Computed values

compound & space group & functional & cell volume per atom [A^3/atom] \\
\hline
Ir1 Ni1 Pt1 Ta1 & I4̄m2 & DFT-r2SCAN & 14.3 \\
C4 Si3 Ta1 & P3m1 & DFT-PBEsol & 11.2 \\